First-principles data

crystal, symmetry, system, theory, remark, largest spin moment on one atom [μB]
K3CrH6, Fm-3m, "(110) facet, 5.9 Å film", HSE12s, -, 2.449
wurtz-stannite AgCd2GaS4, -, "substitutional Bi on the S site (Bi_{S}) (site 3 of 3), 1 in 16", TPSS, "doubtful: differences from other cells or methods may come from unequal k-meshes, smearings or other settings", 0.299
RuTlF6, R-3, -, rev-vdW-DF2, -, 2.049
Zn2SiO4-II, -, "substitutional Pt on the Zn site (Pt_{Zn}), 1 in 8", HSE, doubtful: two programs disagree under PBEsol, 1.465